{"formula": "AlIn3PAs2Sb", "sg": "Pm", "xc": "GGA-PBE", "volume [Å³/atom]": 28.7}